Compound & System & Functional & Remark & Result \\
\hline
fourth transition state in the aqueous oxidation of the In-P bond of In(OH)2(H2O)-PH2 (a cluster model of InP) by H2O2 & 1 further explicit water, etchant at 1 mol/L, multistep oxidation; at this point: In-P breaks & ωB97M-V/SMD//B3LYP-D4 & - & In-P Wiberg bond order (bond to the leaving group) 0.22; intrinsic atomic orbital charge on the central In 1.52 e; intrinsic atomic orbital charge on the leaving P 0.60 e \\
clean Si(001)-2×1 & band of the Ge-H stretch of GeH2 bonded to C and Si (the lower in wavenumber of 2 such; one mode per cell) at the reacting site after the step GeH3CH3(g) → GeH2CH3* + H* (at the two atoms of one dimer (bare Si and bare Si)), 2.4 nm² cell & PBEsol & not checked against measurements; the product may have lower forms & infrared intensity (per cell, field normal to the surface) 1.7 km/mol \\
cubic diamond (carbon) & O(C)–N(C), charge 0, spin 1/2, about Cs symmetry, nucleus: C with 3 C at 1.47 to 1.49 Å, with the most spin & DD-PBE0 on HSE06 geometries & - & isotropic ¹³C hyperfine coupling a 164 MHz; axial ¹³C hyperfine coupling b (A∥ = a + 2b) 76.1 MHz; net spin on the atom (in its Voronoi cell) 0.639 electrons \\
NiCp(NO) adsorbed on Ni/Si-terminated NiSi(111) precovered with 2.6 N(CH3)2 per nm² & 1.16 nm² cell & r²SCAN+rVV10//rev-vdW-DF2 & the same calculation in rev-vdW-DF2 missed its lab check on clean surfaces; the layer rearranges into a higher form than its reference, and a lower one may exist; an adsorbed state may be short-lived & adsorption energy (negative if bound) -2.52 eV; change in adsorption energy from the clean surface (positive if weaker) 0.74 eV \\
CH₃OH* → CH₃O* + H* on ethylbenzene-precovered Mo(321) (1.2 molecules/nm²) & 1.67 nm² cell, PhEt: ethylbenzene & r²SCAN+rVV10//rev-vdW-DF2 & not checked against measurements & reaction energy (each species adsorbed separately) -2.04 eV \\
the gas-phase dissociation Co(CO)2(NO)(py)⁺ → Co(CO)2(py) + NO⁺ & py: pyridine & ωB97M-V//ωB97X-D3(BJ) & not checked against measurements; far from the other functionals; spin-contaminated & dissociation energy at 0 K 4.74 eV \\
sapphire (aluminium oxide) & point defect Ptᵢ, overall spin moment 0 μB when the defect charge is 0, 1 μB when it is -1, metastable arrangement when it is 0 & HISS & one charge is never the lowest (negative U); such values missed their lab check & vertical photoionization energy (electron release from charge -1) 3.73 eV; vertical emission energy if radiative (hole capture at charge -1) 5.71 eV \\
tetragonal (P42/nmc) HfO2 with N on 3.12% of the anion sites and compensating vacancies on 1.56% of the O sites & clamped to the polar phase's (001) plane at 0% biaxial strain, in its own lowest orientation, Hf32O61N2 cell & r²SCAN+rVV10 & not checked against measurements; the tetragonal cell is distorted, and is tetragonal only on average & shortest edge of the pseudocubic cell 5.020 Å; middle edge of the pseudocubic cell 5.078 Å; longest edge of the pseudocubic cell 5.227 Å \\
Rh(111) (clean surface) & Cl atom (bonded to W, and to Rh of the surface; one of 2 alike) of intact adsorbed WCl5, θ = 1.01 nm⁻² & RPBE ΔSCF on r²SCAN+rVV10 geometries & its lab check passed, but had no case like this; includes a rearrangement of the slab; may be in another magnetic state; at best metastable, as a reacted form is lower & core-level Cl 2p3/2 binding energy (from the Fermi level, calibrated to one measured line) 198.59 eV \\
rock salt Al0.67Sc0.33N with Ca on 8.33% of the cation sites and Si on 8.33% of the cation sites & stress-free, one quasi-random Al24Sc16Si4Ca4N48 cell & HSE06 on r²SCAN+rVV10 geometries & the same calculation in r2SCAN+rVV10 missed its lab check & energy relative to the wurtzite phase 190.5 meV per formula unit \\
gas-phase dissociative electron attachment e⁻ + TeCl(OtBu) → Te(OtBu) + Cl⁻ & - & B2GP-PLYP-D3(BJ)//ωB97X-D3(BJ) & not checked against measurements & thermochemical threshold energy at 0 K -0.83 eV \\
Li/B co-substituted wurtzite ZnO with cation-site fractions of 4.17% Li and 4.17% B & cell relaxed to zero stress, single Zn₄₄Li₂B₂O₄₈ SQS, lowest-energy polarization inversion path found with no imposed uniformity, 48 f.u. & r2SCAN & not checked against measurements & switching barrier 57.0 meV per formula unit \\